Simulation summary

- Ba$_4$Zr$_3$O$_{10}$ (space group I4/mmm, tetragonal), cesium substitutional on barium (9-fold site), substituted fraction x = 1/8: r2SCAN meta-GGA lattice constant a 4.203 Å, lattice constant c 30.70 Å, mean distance from the doped site to its 9 nearest neighbours 2.988 Å, change in volume per atom 1.370 %
- AgBSe$_2$ (space group P1, triclinic), bromine substitutional on selenium (site 2 of 4), substituted fraction x = 1/16: DFT (PBEsol) lattice constant a 4.588 Å, lattice constant b 7.258 Å, lattice constant c 7.260 Å, mean distance from the doped site to its 2 nearest neighbours 2.068 Å, change in volume per atom 1.201 %
- Zr2NbPt9 (space group P4/mmm), Cu substituting for Pt (site 2 of 4), 1 in 18: r2SCAN meta-GGA lattice constant a 3.987 Å, lattice constant c 12.07 Å, mean distance from the doped site to its 12 nearest neighbours 2.823 Å, change in volume per atom -0.557 %
- Pt3Cu4Al (space group R3m), Au substituting for Cu (site 3 of 4), 25% Au: r2SCAN meta-GGA lattice constant a 2.772 Å, lattice constant c 51.29 Å, mean distance from the doped site to its 12 nearest neighbours 2.739 Å, change in volume per atom 5.237 %
- rhombohedral BaBiO$_3$, germanium substitutional on bismuth (site 2 of 2), substituted fraction x = 1/6: r2SCAN meta-GGA lattice constant a 6.069 Å, lattice constant c 14.83 Å, mean distance from the doped site to its 6 nearest neighbours 1.943 Å, change in volume per atom -4.891 %
- L12 Pd3Sn (space group Pm-3m), Ti substituting for Sn, 1 in 8: r2SCAN meta-GGA lattice constant a 3.990 Å, mean distance from the doped site to its 12 nearest neighbours 2.771 Å, change in volume per atom -0.940 %
- Y$_3$SnTe$_2$ (space group C2/c, monoclinic), iodine substitutional on tellurium (site 2 of 2), substituted fraction x = 1/12: r2SCAN meta-GGA lattice constant a 7.634 Å, lattice constant b 13.14 Å, lattice constant c 7.598 Å, mean distance from the doped site to its 6 nearest neighbours 3.251 Å, change in volume per atom 0.232 %
- Y$_2$Cu$_3$Si (space group Pmm2, orthorhombic): r2SCAN meta-GGA lattice constant a 3.677 Å, lattice constant b 4.106 Å, lattice constant c 7.301 Å
- In$_7$P$_2$As$_4$Sb (space group Cm, monoclinic), silicon substitutional on indium (site 7 of 7), substituted fraction x = 1/21: r2SCAN meta-GGA lattice constant a 7.464 Å, lattice constant b 4.331 Å, lattice constant c 24.71 Å, mean distance from the doped site to its 4 nearest neighbours 2.430 Å, change in volume per atom -0.825 %
- La3Cu4Zn7 (space group C2/m): r2SCAN meta-GGA lattice constant a 15.65 Å, lattice constant b 4.378 Å, lattice constant c 8.900 Å
- ZrPd$_7$As$_2$ (space group I4/mmm, tetragonal): r2SCAN meta-GGA lattice constant a 4.074 Å, lattice constant c 19.88 Å, density 9.924 g/cm³, mean distance to the nearest neighbour 2.591 Å, shortest distance between two atoms 2.526 Å
- WO$_3$ (space group Pbcm, orthorhombic), niobium substitutional on tungsten, substituted fraction x = 1/8: r2SCAN meta-GGA lattice constant a 3.873 Å, lattice constant b 7.758 Å, lattice constant c 7.503 Å, mean distance from the doped site to its 6 nearest neighbours 1.984 Å, change in volume per atom 0.970 %
- ordered Hf$_{0.5}$Ti$_{0.5}$S$_{0.5}$Se$_{1.5}$, two-dimensional structure: r2SCAN meta-GGA lattice constant a 3.642 Å, lattice constant b 6.303 Å, height between the outermost atoms 3.151 Å
- CaMnFeGe$_2$ (space group I-4m2, tetragonal): DFT (PBEsol) lattice constant a 3.871 Å, lattice constant c 10.82 Å, density 6.066 g/cm³, mean distance to the nearest neighbour 2.513 Å, shortest distance between two atoms 2.382 Å
- Y3Rh2AuIn3 (space group P-62m): r2SCAN meta-GGA (remark: doubtful: the k-mesh, or the interpolation on it, may be too coarse) lattice constant a 7.649 Å, lattice constant c 3.857 Å
- SnGe4Si7 (space group P3m1): r2SCAN meta-GGA lattice constant a 3.957 Å, lattice constant c 19.47 Å